MoSi₂ (space group I4/mmm), one extra Re atom, Mo-site kick-out, with the displaced Mo kept in the cell; DFT-r2SCAN; magnetic moment of Re: 0 μB; relaxation volume: 26.4 Å³; shortest Re-Si distance: 2.42 Å; shortest Re-Mo distance: 2.50 Å
Ti2N (space group P42/mnm), Re on Ti's site; DFT-r2SCAN; magnetic moment of Re: 0 μB; relaxation volume: -2.1 Å³; shortest Re-N distance: 2.04 Å